DFT results

| formula | theory | remark | Eb for neutral pair from neutral constituents (> 0 is attractive) [eV] |
|---|---|---|---|
| (Zr_WV_S) pair in suspended monolayer 2H-WS2 | rev-vdW-DF2 | not checked against measurements | 0.15 |
| free-standing 2H-WSe2 ML with Mn at one W site and an H atom adsorbed beside it | hybrid DFT (HSE06) | the same atoms are lower as another defect; not checked against measurements | 1.65 |
| cross-layer O_SV_S complex in suspended monolayer 2H-MoS2 | rev-vdW-DF2 | not checked against measurements | 0.10 |
| O on Se's site beside a vacancy of Se in the same plane in free-standing monolayer 2H-MoSe2 | rev-vdW-DF2 | not checked against measurements | 0.04 |